- O_i near a-Al₂O₃ on β-Ga₂O₃(2̄01), 3.1 Å from interface 1 in a-Al₂O₃, coordinated by 2 Al and 1 O in the +2 charge state and by 3 Al in the -2 charge state: TASK (remark: one site in one model; the same calculation in HSE06 missed its lab check) (0/-2) charge transition level above the VBM of β-Ga₂O₃ 2.21 eV
- near-interface O vacancy in a-SiO₂/β-Ga₂O₃(010), a-SiO₂ side, 1.5 Å from interface 1, site with 2 Si nearest neighbors: HISS (remark: one site in one model; a metastable level in HSE06; includes a wider rearrangement of the stack; the same calculation in HSE06 missed its lab check) (+2/+1) charge transition level above the VBM of β-Ga₂O₃ 3.63 eV, (+1/0) charge transition level above the VBM of β-Ga₂O₃ 1.72 eV